First-principles data

Compound	Symmetry	System	Functional	Remark	Result
hexagonal lanthanum oxide	P-3m1, #164	H–H defect pair (Hᵢ–Hᵢ), charge 0, C2h symmetry, local vibrational mode: the 2nd highest of 4, mainly a rattling of the whole H2 molecule	RPBE at r2SCAN's lattice	-	harmonic wavenumber 788 cm-1
β-Si3N4(0001) with 6.0 NH2 and 6.0 NH per nm²	-	band of the rock of NH2 bonded to Si (the higher in wavenumber of 2 such; 3 modes per cell) at the reacting site after the step N-H* + HfI4 → N-HfI3* + HI, 1.5 nm² cell	DFT-PBEsol	such values missed their lab check in r2SCAN+rVV10; the product may have lower forms	harmonic wavenumber (intensity-weighted mean) 863 cm-1